DFT results

## YAu in Cmcm
DFT-r2SCAN results
ΔE_f: -1.0 eV per atom